Calculated properties

Crystal & Symmetry & Method & Result \\
\hline
Cs$_{2}$Pu$_{3}$O$_{8}$(SeO$_{3}$)$_{2}$ & P-1 & hybrid DFT (HSE06) & calculated least direct gap 2.81 eV \\
Ca$_{2}$TiRuO$_{6}$ & P2$_{1}$/c & DFT (r2SCAN) & magnetisation 0.21 T; spin polarisation at Fermi level -100 % \\
NiSi2P3 & Imm2 & DFT (r2SCAN) & interband ε2 (0.5 eV) 8.1; interband ε2 (0.75 eV) 15; interband ε2 (1 eV) 19; interband ε2 (1.25 eV) 5.4; interband ε2 (1.5 eV) 2.2; interband ε2 (2 eV) 5.3 \\
SrIn2UBr8 & P-1 & hybrid DFT (HSE06) & sizes of the largest moments within atomic spheres (U) 1.94 μB \\